Simulation summary

Formula	Space group	Functional	Mean atomic volume [Å³ per atom]
In₂SrH₂	P-3m1	DFT (r2SCAN)	19.7